compound, space group, theory, formation energy [eV atom⁻¹]
MgAgNiAl, F4̄3m, r2SCAN, -0.2